First-principles data

Q: What does r2SCAN give for the recoil ejection of HfCl from the surface of chlorinated monoclinic HfO2(-111) bearing 2.3 terminal Cl/nm² and 6.9 μ-Cl/nm² (outward-normal kick to the whole HfCl group incl. shared ligands, 6 Hf-O, 1 Hf-Cl and 1 Cl-Hf bonds to the surface, Hf 2.88 Å below the highest atom, 1.31 nm² cell, 0 K)?
A: The mean length of its Hf-O bonds to the surface (before the kick) is 2.13 Å, the length of its Hf-Cl bond to the surface (before the kick) is 3.28 Å, the length of its Cl-Hf bond to the surface (before the kick) is 2.56 Å, the Hf-Cl bond length within the group (before the kick) is 2.56 Å, the total Bader charge of the group (before the kick) is 1.96 e and the Bader charge of the kicked Hf (before the kick) is 2.60 e.